InGaZnO$_4$ (amorphous, low density, 5.53 g/cm³), Ga atom (with a share of the trapped electrons; neighbours O at 1.87 and 2.03 Å; nearest metal Zn at 2.53 Å; 3.81 Å from the defect) at interstitial H (charge -1; as a hydroxyl; nearest metals Ga at 2.2 Å, Zn at 2.4 Å, In at 2.7 Å, Ga at 2.8 Å and Zn at 2.9 Å) by r²SCAN (remark: such values missed their lab check; a learned potential made the glass; metals trap two of the electrons, and in HSE06 such forms are almost never as stable as charge +1; includes a lasting rearrangement of the glass; the sign means little, as η is near 1) -> quadrupole coupling C_Q of ⁷¹Ga 44.3 MHz, field-gradient asymmetry η 0.97